Calculated properties

Compound	System	Theory	Remark	Result
Co adlayer on the mixed Al/Co-terminated CoAl(110) surface	0.91 nm² of surface per periodic cell	rev-vdW-DF2	not checked against measurements	adlayer formation energy per adsorbate at 17.6/nm², with bulk Co as the reference state 0.28 eV
adlayer of dmpd on Ru(0001)	1.59 nm² cell, dmpd: 2,4-dimethylpentadienyl	optB88-vdW//rev-vdW-DF2	not checked against measurements	E_f per adsorbate at 0.6 nm⁻² (average, referenced to CH4(g) and H2(g)) 4.15 eV; E_f per adsorbate at 1.3 nm⁻² (average, referenced to CH4(g) and H2(g)) 4.33 eV; E_f per adsorbate at 1.9 nm⁻² (average, referenced to CH4(g) and H2(g)) 4.40 eV; E_f per adsorbate at 2.5 nm⁻² (average, referenced to CH4(g) and H2(g)) 4.79 eV; E_f per adsorbate at 3.8 nm⁻² (average, referenced to CH4(g) and H2(g)) 5.68 eV
an adlayer of C2H5 on Co(0001)	0.85 nm² cell	r²SCAN+rVV10//rev-vdW-DF2	not checked against measurements; a forced packing, past saturation; its magnetic state may differ from rev-vdW-DF2's	E_f per adsorbate at 10.6 nm⁻² (average, referenced to CH4(g) and H2(g)) 2.25 eV
F/C49-TiSi2(021) (atomic adlayer, Si-terminated substrate, a < c < b)	1.36 nm² of surface per periodic cell	rev-vdW-DF2	not checked against measurements; the surface itself rearranges; lies above a mixture of thinner and denser layers in rev-vdW-DF2; may be far too high, as forms that rebuild the surface were set aside	mean formation energy per adsorbate at 14.7 per nm², against F2(g) -3.93 eV
adsorbed layer of I atoms on Rh(111)	1.01 nm² of surface per periodic cell	optB88-vdW//rev-vdW-DF2	-	mean formation energy per adsorbate at 7.0 per nm², against I2(g) -1.82 eV; mean formation energy per adsorbate at 7.9 per nm², against I2(g) -1.59 eV; mean formation energy per adsorbate at 8.9 per nm², against I2(g) -1.33 eV
adsorbed layer of Si atoms on Mo(110)	1.12 nm² of surface per periodic cell	r²SCAN+rVV10//rev-vdW-DF2	-	E_f per adsorbate at 0.9 nm⁻² (average, referenced to SiH4(g) and H2(g)) -1.19 eV; E_f per adsorbate at 2.7 nm⁻² (average, referenced to SiH4(g) and H2(g)) -1.27 eV; E_f per adsorbate at 5.3 nm⁻² (average, referenced to SiH4(g) and H2(g)) -1.19 eV; E_f per adsorbate at 8.0 nm⁻² (average, referenced to SiH4(g) and H2(g)) -1.08 eV; E_f per adsorbate at 10.7 nm⁻² (average, referenced to SiH4(g) and H2(g)) -1.03 eV; E_f per adsorbate at 14.3 nm⁻² (average, referenced to SiH4(g) and H2(g)) -0.95 eV
adlayer of Me-amd on Ru/Si-terminated CsCl-type RuSi(110)	1.7 nm² cell, Me-amd: N,N'-dimethylacetamidinate	rev-vdW-DF2	not checked against measurements; a forced packing, past saturation	average formation energy per adsorbate at a coverage of 4.1 nm⁻², relative to gas-phase CH4, NH3 and H2 3.91 eV; average formation energy per adsorbate at a coverage of 4.7 nm⁻², relative to gas-phase CH4, NH3 and H2 4.67 eV
CH-covered Ni/Si-terminated NiSi(111)	1.16 nm² of surface per periodic cell	optB88-vdW//rev-vdW-DF2	not checked against measurements; the surface itself rearranges	E_f per adsorbate at 6.9 nm⁻² (average, referenced to CH4(g) and H2(g)) 1.20 eV; E_f per adsorbate at 10.4 nm⁻² (average, referenced to CH4(g) and H2(g)) 1.31 eV; E_f per adsorbate at 11.2 nm⁻² (average, referenced to CH4(g) and H2(g)) 1.39 eV; E_f per adsorbate at 12.1 nm⁻² (average, referenced to CH4(g) and H2(g)) 1.54 eV
an adlayer of acac on Co/Si-terminated CoSi2(110)	1.62 nm² cell, acac: acetylacetonate	rev-vdW-DF2	not checked against measurements	average formation energy per adsorbate at a coverage of 0.6 nm⁻², relative to gas-phase CH4, H2O and H2 3.68 eV; average formation energy per adsorbate at a coverage of 1.2 nm⁻², relative to gas-phase CH4, H2O and H2 3.64 eV; average formation energy per adsorbate at a coverage of 1.9 nm⁻², relative to gas-phase CH4, H2O and H2 3.71 eV; average formation energy per adsorbate at a coverage of 2.5 nm⁻², relative to gas-phase CH4, H2O and H2 3.85 eV; average formation energy per adsorbate at a coverage of 3.1 nm⁻², relative to gas-phase CH4, H2O and H2 4.23 eV; average formation energy per adsorbate at a coverage of 3.7 nm⁻², relative to gas-phase CH4, H2O and H2 4.51 eV
atomic bromine adsorbed as a layer on Si-terminated TaSi2(10-12)	1.53 nm² of surface per periodic cell	optB88-vdW//rev-vdW-DF2	not checked against measurements; the surface itself rearranges; at best metastable in rev-vdW-DF2; may be far too high, as forms that rebuild the surface were set aside	mean formation energy per adsorbate at 11.8 per nm², against Br2(g) -1.07 eV
an adlayer of atomic N on Mo/N-terminated β-Mo2N(001)	1.08 nm² cell	rev-vdW-DF2	not checked against measurements	mean formation energy per adsorbate at 16.7 per nm², against N2(g) -0.28 eV
adsorbed layer of F atoms on Ir(111)	1.03 nm² of surface per periodic cell	optB88-vdW//rev-vdW-DF2	-	mean formation energy per adsorbate at 13.6 per nm², against F2(g) -2.43 eV; mean formation energy per adsorbate at 15.5 per nm², against F2(g) -2.43 eV; mean formation energy per adsorbate at 17.4 per nm², against F2(g) -2.06 eV
adlayer of CH3O on the Si termination of Mo5Si3(110)	1.01 nm² of surface per periodic cell	optB88-vdW//rev-vdW-DF2	not checked against measurements; the surface itself rearranges; at best metastable in rev-vdW-DF2	average formation energy per adsorbate at a coverage of 11.9 nm⁻², relative to gas-phase CH4, H2O and H2 0.67 eV
adlayer of Cp on Ni(111)	0.85 nm² of surface per periodic cell	r²SCAN+rVV10//rev-vdW-DF2	not checked against measurements	E_f per adsorbate at 1.2 nm⁻² (average, referenced to CH4(g) and H2(g)) 4.83 eV; E_f per adsorbate at 2.4 nm⁻² (average, referenced to CH4(g) and H2(g)) 4.98 eV; E_f per adsorbate at 3.5 nm⁻² (average, referenced to CH4(g) and H2(g)) 5.15 eV
surface-bound SiH3 on the Si-terminated (112) plane of tetragonal-phase WSi2	1.24 nm² of surface per periodic cell	RPBE//rev-vdW-DF2	not checked against measurements; the surface itself rearranges	E_f per adsorbate at 8.0 nm⁻² (average, referenced to SiH4(g) and H2(g)) 0.20 eV
an adlayer of TaCp on N-terminated ε-TaN(10-11)	1.12 nm² cell	rev-vdW-DF2	not checked against measurements; a forced packing, past saturation	E_f per adsorbate at 5.4 nm⁻² (average, referenced to Ta(s), CH4(g) and H2(g)) 5.21 eV
an adlayer of atomic C on Mo/Si-terminated tetragonal MoSi2(110)	1.25 nm² cell	RPBE//rev-vdW-DF2	not checked against measurements	E_f per adsorbate at 0.8 nm⁻² (average, referenced to CH4(g) and H2(g)) 1.77 eV; E_f per adsorbate at 2.4 nm⁻² (average, referenced to CH4(g) and H2(g)) 1.86 eV; E_f per adsorbate at 4.0 nm⁻² (average, referenced to CH4(g) and H2(g)) 2.17 eV
Cp-covered Al/Rh-terminated RhAl(110)	1.77 nm² of surface per periodic cell	r²SCAN+rVV10//rev-vdW-DF2	not checked against measurements; a forced packing, past saturation	E_f per adsorbate at 4.5 nm⁻² (average, referenced to CH4(g) and H2(g)) 6.32 eV
an adlayer of atomic H on Al-terminated θ-CuAl2(001)	1.46 nm² cell	rev-vdW-DF2	not checked against measurements; the surface itself rearranges	mean formation energy per adsorbate at 13.7 per nm², against H2(g) -0.08 eV; mean formation energy per adsorbate at 16.4 per nm², against H2(g) -0.07 eV; mean formation energy per adsorbate at 24.0 per nm², against H2(g) -0.03 eV
adlayer of CH2CHCH2 on the Si termination of NiSi2(111)	1.15 nm² of surface per periodic cell	optB88-vdW//rev-vdW-DF2	not checked against measurements; the surface itself rearranges	E_f per adsorbate at 2.6 nm⁻² (average, referenced to CH4(g) and H2(g)) 2.30 eV; E_f per adsorbate at 3.5 nm⁻² (average, referenced to CH4(g) and H2(g)) 2.34 eV; E_f per adsorbate at 4.3 nm⁻² (average, referenced to CH4(g) and H2(g)) 2.42 eV; E_f per adsorbate at 5.2 nm⁻² (average, referenced to CH4(g) and H2(g)) 2.49 eV
adlayer of TaCp on Al-terminated Al3Ta(110)	1.86 nm² of surface per periodic cell	optB88-vdW//rev-vdW-DF2	not checked against measurements; at best metastable in rev-vdW-DF2; a forced packing, past saturation	E_f per adsorbate at 4.8 nm⁻² (average, referenced to Ta(s), CH4(g) and H2(g)) 5.76 eV
adlayer of CN on the Si termination of NbSi2(10-12)	1.53 nm² of surface per periodic cell	rev-vdW-DF2	not checked against measurements; the surface itself rearranges	average formation energy per adsorbate at a coverage of 10.4 nm⁻², relative to gas-phase CH4, NH3 and H2 2.40 eV
layer of atomic fluorine adsorbed on silicon-terminated TiSi(210) (cell axes ordered b < c < a)	0.97 nm² of surface per periodic cell	r²SCAN+rVV10//rev-vdW-DF2	not checked against measurements; the surface itself rearranges; at best metastable in rev-vdW-DF2; may be far too high, as forms that rebuild the surface were set aside	mean formation energy per adsorbate at 18.5 per nm², against F2(g) -3.79 eV
an adlayer of atomic H on Si-terminated Mo3Si(110)	1.35 nm² cell	r²SCAN+rVV10//rev-vdW-DF2	not checked against measurements	mean formation energy per adsorbate at 0.7 per nm², against H2(g) -0.08 eV; mean formation energy per adsorbate at 14.8 per nm², against H2(g) -0.17 eV; mean formation energy per adsorbate at 17.7 per nm², against H2(g) -0.18 eV